Calculated properties

r2SCAN+rVV10 gives tetragonal TeO2(100) covered by monoclinic TaTe2(20-1) (remark: this method failed a lab check: work of separation) a W_sep of 0.22 J/m2.

r2SCAN+rVV10 predicts that P63/mmc PtSb(10-10) on P63/mmc WSe2(0001) (remark: this method failed a lab check: work of separation) has a W_sep of 0.34 J/m2.